Calculated properties

monoclinic HfO2(-111) hydroxylated to 2.3 bridged and 2.3 terminal OH groups/nm², F atom (bonded to C; F-C 1.31 Å) of intact adsorbed hexafluorobutadiene, coverage 0.76 per nm² | r²SCAN ΔSCF on r²SCAN+rVV10 geometries (remark: its lab check passed, but had no case like this; a bond of the surface opens) | F 1s XPS binding energy referred to the vacuum level of the surface before adsorption and calibrated to a single measured peak 693.29 eV
amorphous Al2O3 with 7.2 OH groups/nm², F atom (bonded to Mo, and to Al of the surface) of intact adsorbed MoF6, coverage 0.90 per nm² | r²SCAN ΔSCF on r²SCAN+rVV10 geometries (remark: its lab check passed, but had no case like this; one small patch, and a learned potential made the glass; the surface is metastable, as it has a lower form; includes a rearrangement of the slab; at best metastable, as a reacted form is lower; a bond of the surface opens) | F 1s XPS binding energy referred to the vacuum level of the surface before adsorption and calibrated to a single measured peak 690.39 eV